r2SCAN on HSE06 geometries gives Al on Zn's site next to Li on Zn's site in InGaZnO4 (P2/m) (Ga and Zn ordered in rows, charge +1, spin 1/2, about C1 symmetry, nucleus: Al with 5 O at 1.80 to 2.09 Å, part of the defect, 4.14 Å from the atom with the most spin) a quadrupole coupling eQVzz/h of ²⁷Al of 4.21 MHz and a net spin on the atom (in its Voronoi cell) of 0.000 electrons.
HSE06-D3(BJ)//r2SCAN+rVV10 gives the reaction N-Zr(NMe2)3* + NH3 + NH3 → N-Zr(NH2)(NMe2)2* + HNMe2 + NH3 (co-reactant's ligand exchange; following N-H* + Zr(NMe2)4 → N-Zr(NMe2)3* + HNMe2; the grafted Zr is bonded to one NH and one NH2 of the surface) on β-Si$_{3}$N$_{4}$(0001) with respective NH$_{2}$ and NH surface densities of 6.0 and 6.0 nm⁻² (slab area 1.50 nm² per cell) a lowest unoccupied level of the slab (after the step, with any gaseous product gone, relative to vacuum) of -0.84 eV.
rev-vdW-DF2//r2SCAN+rVV10 predicts that the reaction O-H* + TiCp(OMe)3 → O-Ti(C5H5)(OMe)2* + MeOH (first ligand exchange) on α-cristobalite SiO$_{2}$(101) surface with 4.9 single silanol groups/nm² (slab area 1.63 nm² per cell) (remark: not checked against measurements) has an adsorption energy before reaction (negative if bound) of -1.22 eV, a reaction energy (from the separated reactants to the separated products) of -0.70 eV, a reaction energy (from the separated reactants to the separated products, at the best site found) of -0.96 eV, a reaction energy (from the separated reactants to the adsorbed products, before desorption) of -1.33 eV and a desorption energy of the gaseous product of 0.63 eV.
r2SCAN on HSE06 geometries gives a defect pair of a missing O atom and Ge substituting for Zr (VO–GeZr) in monoclinic ZrO$_{2}$ (P2$_{1}$/c) (charge -1, spin 1/2, on the O site with 3 Zr at a mean 2.09 Å, about C1 symmetry, nucleus: Zr with 6 O at 2.04 to 2.28 Å, 2.89 Å from the atom with the most spin) (remark: the sign means little, as η is near 1) a quadrupole coupling eQVzz/h of ⁹¹Zr of 40.2 MHz.
r²SCAN predicts that interstitial N at the Σ5 (310)[001] symmetric tilt grain boundary in fcc Cu (one N atom per 0.20 nm² of boundary, pulled along its normal at 0 K with the lateral lattice held, 40-site bicrystal 3.6 Å across at its narrowest with boundaries 12 Å apart) (remark: not checked against measurements; usually a few % past an instability) has an ideal tensile strength (the highest normal stress) of 12.7 GPa.
HSE06 on r2SCAN geometries predicts that a Ga atom (bonded to 4 O; 2.92 Å from the defect) at an O vacancy holding two H (charge 0; as two H on metals; the missing O was bonded to 3 Ga; nearest metals Ga at 2.1 Å, Ga at 2.3 Å, Ga at 2.9 Å, Zn at 3.0 Å and Ga at 3.2 Å) in amorphous InGaZnO_x (In/Ga/Zn molar ratio 1/4/1) (remark: such values missed their lab check; a learned potential made the glass; includes a lasting rearrangement of the glass) has a quadrupole coupling C_Q of ⁷¹Ga of -17.4 MHz.
ωB97M-V/SMD//B3LYP-D4 gives HF-induced Si-Cl cleavage in Si(SiH$_{3}$)$_{3}$-Cl (halogen-etched Si cluster model, aqueous) (explicit solvation by 3 further H2O, 1 mol dm⁻³ etchant, by an associative mechanism) (remark: this method missed its lab check; no saddle was found, so a constrained structure stands in for it) an electronic energy of the second transition state relative to the separated reactants (Si-Cl breaks) of -50.5 kJ/mol.
a mean-field microkinetic model on rev-vdW-DF2 (worse than guessing on published processes) gives thermal, non-plasma ALD of nickel films on Ni(111) from Ni(dmap)2 and H$_{2}$ in sequence (doses: 10 Pa for 2 s then 100 Pa for 10 s, with 5 s purges, dmap: 1-dimethylamino-2-propoxide) (remark: this model missed its lab check; may miss an oxide, with no Hubbard U; the model has no sink for the precursor's carbon, so any that stays limits growth; no sign that the precursor is stable; the precursor may go on decomposing, so the real window may end far lower; the film may be impure) a highest temperature of the ALD window (scanned from 50 to 400 °C) of 325 °C.
r²SCAN gives a defect pair of Zn substituting for Ga and Si substituting for Ga (ZnGa–SiGa) in β-Ga$_{2}$O$_{3}$ (defect charge 0, Ga site with CN = 4, host d(Ga–O) = 1.84–1.87 Å) (remark: such values missed their lab check) an initial-state O 1s binding-energy shift from the perfect crystal (one atom 3.0 Å from the defect's centre, the higher in value of 2 sorts there) of 0.53 eV, an initial-state O 1s binding-energy shift from the perfect crystal (one atom 3.3 Å from the defect's centre) of -0.70 eV and an initial-state O 1s binding-energy shift from the perfect crystal (one atom 3.6 Å from the defect's centre) of 0.00 eV.
r2SCAN on HSE06 geometries predicts that a defect pair of Y substituting for Hf and N substituting for O (YHf–NO) in monoclinic HfO$_{2}$ (P2$_{1}$/c) (charge +3, spin 1/2, on the O site with 3 Hf at a mean 2.08 Å, about C1 symmetry, nucleus: O with 4 Hf at 2.12 to 2.26 Å, 2.53 Å from the atom with the most spin) has a quadrupole coupling eQVzz/h of ¹⁷O of -0.96 MHz and a net spin on the atom (in its Voronoi cell) of 0.020 electrons.
r2SCAN+rVV10 predicts that AlN:Ca,Ti (8.33 and 8.33 cat%, respectively), layered hexagonal structure with the layers fixed flat (epitaxially strained to the (0001) plane of the wurtzite phase at -3% biaxial strain, single Al$_{40}$Ca$_{4}$Ti$_{4}$N$_{48}$ SQS) (remark: not checked against measurements) has a lattice constant a of 3.085 Å and a lattice constant c of 4.744 Å.
r²SCAN predicts that In on Ga's site at the Ga core of the perfect 60° dislocation in GaP (F-43m) (Burgers vector 1/2⟨110⟩, line along ⟨110⟩, glide plane (111), core structure: glide set, with a 5/7 ring and a single period, one defect per 15.4 Å of line) (remark: this method missed its lab check in Si) has a binding energy to the dislocation (positive if they attract, charge 0) of 0.42 eV.